Relaxed structures from a DFT study of these cases:
- Ag on Au's site in AuAl2 (Fm-3m)
- Ag on Al's site in AuAl2 (Fm-3m)
- dissolved Ag in AuAl2 (Fm-3m)
- Ag migration by the vacancy mechanism in AuAl2 (Fm-3m)

They can include metastable forms and reference structures, such as a clean host or a free molecule. Learned potentials proposed many of the starting structures, and made any amorphous part.

The perfect supercell (64 Al and 32 Au atoms), relaxed in r2SCAN:
96
Lattice="0 -12.0246 0 -12.0246 0 0 0 0 -12.0246" pbc="T T T"
Al -10.525 -10.522 -10.522
Al -7.519 -10.522 -10.522
Al -4.513 -10.522 -10.522
Al -1.507 -10.522 -10.522
Al -10.525 -7.516 -10.522
Al -7.519 -7.516 -10.522
Al -4.513 -7.515 -10.522
Al -1.507 -7.516 -10.522
Al -10.525 -4.509 -10.522
Al -7.519 -4.509 -10.522
Al -4.513 -4.509 -10.522
Al -1.507 -4.509 -10.522
Al -10.525 -1.503 -10.522
Al -7.519 -1.503 -10.522
Al -4.513 -1.503 -10.522
Al -1.507 -1.503 -10.522
Au -6.016 -9.019 -9.019
Au -0.004 -9.018 -9.019
Au -9.022 -6.012 -9.019
Au -3.01 -6.012 -9.019
Au -6.016 -3.006 -9.019
Au -0.004 -3.006 -9.019
Au -9.022 0 -9.019
Au -3.01 0 -9.019
Al -10.525 -10.522 -7.516
Al -7.519 -10.522 -7.516
Al -4.513 -10.522 -7.516
Al -1.507 -10.522 -7.516
Al -10.525 -7.516 -7.516
Al -7.519 -7.516 -7.516
Al -4.513 -7.516 -7.516
Al -1.507 -7.516 -7.516
Al -10.525 -4.509 -7.516
Al -7.519 -4.509 -7.516
Al -4.513 -4.509 -7.516
Al -1.507 -4.51 -7.516
Al -10.525 -1.503 -7.516
Al -7.519 -1.503 -7.516
Al -4.513 -1.503 -7.516
Al -1.507 -1.503 -7.516
Au -9.022 -9.019 -6.013
Au -3.01 -9.019 -6.013
Au -6.016 -6.013 -6.013
Au -0.004 -6.013 -6.013
Au -9.022 -3.006 -6.013
Au -3.01 -3.006 -6.013
Au -6.016 0 -6.013
Au -0.004 0 -6.013
Al -10.525 -10.522 -4.51
Al -7.519 -10.522 -4.51
Al -4.513 -10.522 -4.51
Al -1.507 -10.522 -4.51
Al -10.525 -7.516 -4.51
Al -7.519 -7.516 -4.51
Al -4.513 -7.516 -4.51
Al -1.507 -7.516 -4.51
Al -10.525 -4.51 -4.51
Al -7.519 -4.509 -4.51
Al -4.513 -4.509 -4.51
Al -1.507 -4.509 -4.51
Al -10.525 -1.503 -4.51
Al -7.519 -1.503 -4.51
Al -4.513 -1.503 -4.51
Al -1.507 -1.503 -4.51
Au -6.016 -9.019 -3.007
Au -0.004 -9.019 -3.007
Au -9.022 -6.012 -3.007
Au -3.01 -6.013 -3.007
Au -6.016 -3.006 -3.007
Au -0.004 -3.006 -3.007
Au -9.022 0 -3.007
Au -3.01 0 -3.007
Al -10.525 -10.522 -1.504
Al -7.519 -10.522 -1.504
Al -4.513 -10.522 -1.504
Al -1.507 -10.522 -1.503
Al -10.525 -7.516 -1.504
Al -7.519 -7.516 -1.504
Al -4.513 -7.516 -1.504
Al -1.507 -7.515 -1.504
Al -10.525 -4.509 -1.504
Al -7.519 -4.509 -1.504
Al -4.513 -4.509 -1.504
Al -1.507 -4.509 -1.504
Al -10.525 -1.503 -1.504
Al -7.519 -1.503 -1.504
Al -4.513 -1.503 -1.503
Al -1.507 -1.503 -1.503
Au -9.022 -9.019 0
Au -3.01 -9.018 -0.001
Au -6.016 -6.012 0
Au -0.004 -6.012 0
Au -9.022 -3.006 0
Au -3.01 -3.006 0
Au -6.016 0 0
Au -0.004 0 0
